DFT results

Formula; Space group; Functional; Theoretical density [g/cm³]; ΔE vs. competing phases [meV/atom]; Cohesive energy Ec [eV atom⁻¹]; DOS at the Fermi level [per eV per atom]
RbHf6N8; P2/m; r2SCAN; 9.46; 37; 6.87; 0.17